Simulation summary

| compound | symmetry | case | theory | remark | result |
|---|---|---|---|---|---|
| P21/c HfO2 with 18.8% of the cations replaced by Si | - | zero stress, one Hf26Si6O64 special quasirandom structure (SQS) | PBEsol | - | mean static dielectric constant at fixed strain 18.9; lowest principal static κ at fixed strain 16.1; middle eigenvalue of the static dielectric tensor at fixed strain 19.0; largest principal static dielectric constant at fixed strain 21.6 |
| isolated slab with 6 metal-atom layers built from bulk ferroelectric Pca21 Hf0.5Zr0.5O2 in the (001) orientation | - | c as the polar axis, Hf and Zr alternating plane by plane, 1 by 2 supercell of area 53 Å² with 1 O²⁻ shifted to its positive face from its negative face | r2SCAN+rVV10 | not checked against measurements; it may have no barrier to the lower form; only metastable | surface energy σ (mean of both faces) 2.2 J/m²; energy measured from that of the bulk P21/c monoclinic structure 647.8 meV per cation; energy relative to the most stable structure found for this film 45 meV per cation; E_vac at the face with positive polarisation charge referenced to E_vac at the face with negative polarisation charge -0.64 eV |
| N2H4 adsorbed on bare amorphous InGaZnO4 | - | coverage 0.86 per nm², intact | r2SCAN+rVV10 | one small patch, and a learned potential made the glass | shortest interfacial N-Zn bond, adsorbate N to substrate Zn 2.09 Å; length of the shortest N-H···O H-bond, measured from the adsorbate H atom to the acceptor 1.81 Å; largest adsorption-induced change in N-H bond length 0.033 Å; largest change in N-N bond length on adsorption 0.014 Å |
| diamond cubic Si | Fd-3m | complex of a substitutional Ge atom and a Si vacancy (Ge_Si–Vac_Si), charge 0, atom: Si with 3 Si at 2.35 to 2.42 Å and 1 Ge at 2.52 Å, 2.5 Å from the defect | PBEsol ΔSCF on r2SCAN geometries | such values missed their lab check; the ground state's spin is unsure; one k-point can split like atoms by about 0.3 eV; the frozen core may make Si's shifts 10 to 20% too large | ΔE_B(Si 2p) relative to the perfect crystal 0.06 eV |